Zr2CN [R-3m], +1% biaxial strain in the (0001) plane
functional: DFT-r2SCAN
average DOS within approximately ±0.2 eV of the Fermi level: 0.242 states/eV per atom
average Fermi velocity: 8.449 10⁵ m/s
ΔE vs. the undeformed cell: 3.951 meV/atom
mean in-plane normal stress in the tension-positive convention: 5.100 GPa

orthorhombic ZrSi2O6 [C222]
functional: rigid-ion Morse (force field)
average volume per atom: 17.7 A^3/atom

Hf3TaSe7Te [P3m1]
functional: DFT-PBEsol
remark: doubtful: it includes the strain energy of another functional's geometry
ΔHf: -1.08 eV per atom

trigonal LaScMn2O6 [P-3m1]
functional: DFT-PBEsol
ΔHf: -2.58 eV per atom